Simulation summary

zinc-blende GaAs (F-43m) was studied in GFN1-xTB (tight binding), where its hardness (Vickers, empirical estimate) equals 4.457 GPa, its polycrystalline longitudinal elastic wave velocity v_l equals 4.371 km s⁻¹, its speed of sound (shear waves, polycrystal) equals 2.433 km s⁻¹ and its θ_D from elastic constants equals 279.3 K. Measurements on it find a Knoop hardness of 7.5 GPa (sphalerite, single crystal, 25 g load, varies with orientation), a longitudinal speed of sound of 5.24 km/s, a transverse speed of sound of 3.35 km/s (single crystal, 300 K, piezoelectrically active shear mode) and a Debye temperature of 344 K (0 K).

diamond-cubic Ge (Fd-3m) was studied in DFT (LDA), where its hardness (Vickers, empirical estimate) equals 7.649 GPa, its polycrystalline longitudinal elastic wave velocity v_l equals 5.048 km s⁻¹, its speed of sound (shear waves, polycrystal) equals 3.058 km s⁻¹ and its θ_D from elastic constants equals 357.7 K. In experiments on it, the microindentation hardness is 7.644 GPa, the longitudinal speed of sound is 5400 m/s (low frequency), the transverse speed of sound is 3.26 km/s and the Debye temperature is 362 K (below 4 K).